Simulation summary

CaIr₂In intermetallic [No. 51] by DFT-r2SCAN -> energy of formation -0.33 eV per atom
KHg₂ intermetallic [No. 180], spin-unpolarized by DFT-r2SCAN -> energy of formation -0.21 eV per atom [experiment: KHg2 (orthorhombic, Imma): formation enthalpy = -18.5 kcal/mol (298 K)]
Mg2BeH6 [P-1] by DFT-r2SCAN -> energy of formation -0.18 eV per atom
FeNiSb₂ (iron nickel antimonide) [No. 164] by r²SCAN+rVV10 -> energy of formation -0.06 eV per atom
Rb₂SnBr₅Cl [No. 8] by vdW-DF3-opt2 -> energy of formation -1.28 eV per atom
Gd₃HgN (gadolinium mercury nitride) [No. 221] by DFT-r2SCAN -> energy of formation -0.96 eV per atom
AcPtSi [I41md] by DFT-r2SCAN -> energy of formation -1.18 eV per atom
Fe₃Co₄Ge (iron cobalt germanide) [No. 229] by DFT-r2SCAN -> energy of formation -0.20 eV per atom
NaNbO₂F₂ [No. 14] by DFT-r2SCAN -> energy of formation -3.09 eV per atom
NbReO₅Cl₂ [No. 1] by r²SCAN+rVV10 -> energy of formation -1.89 eV per atom
Zr₅Nb₃Cd₂Al₄ intermetallic [No. 25] by DFT-r2SCAN -> energy of formation -0.32 eV per atom
Co2OCl2 [Fddd] by r²SCAN+U+rVV10 -> energy of formation -1.03 eV per atom
K₂CaBeP₂ (potassium calcium beryllium phosphide) [No. 72] by DFT-r2SCAN -> energy of formation -0.65 eV per atom
Cs₂MgMn₂Te₄ (cesium magnesium manganese telluride) [No. 134] by DFT-r2SCAN -> energy of formation -1.02 eV per atom
BaMgAsH [No. 186] by DFT-PBE -> energy of formation -0.75 eV per atom
RhPtAg₂Cd₄ intermetallic [No. 123] by r²SCAN+rVV10 -> energy of formation -0.18 eV per atom
La₄Ga₉Ge (lanthanum gallium germanide) [No. 38] by DFT-r2SCAN -> energy of formation -0.75 eV per atom
vanadium(III) oxybromide (VOBr) [No. 59] by r²SCAN+rVV10 -> energy of formation -2.00 eV per atom
Ti₂Fe₃Sb₂ (titanium iron antimonide) [No. 160], spin-unpolarized by r²SCAN+rVV10 -> energy of formation -0.25 eV per atom
anti-Ruddlesden–Popper Ca₄As₂O [No. 139] by DFT-r2SCAN -> energy of formation -1.95 eV per atom
PtAl₂Br₈ (platinum aluminum bromide) [No. 12] by r²SCAN+rVV10 -> energy of formation -0.95 eV per atom
ordered Hf₂Ta₀.₅Nb₁.₅O₉ [No. 1] by r²SCAN+rVV10 -> energy of formation -3.39 eV per atom
AgWF₈ (silver tungsten fluoride) [No. 186] by r²SCAN+U -> energy of formation -2.30 eV per atom
ThSe [Fm-3m] by DFT-r2SCAN -> energy of formation -1.72 eV per atom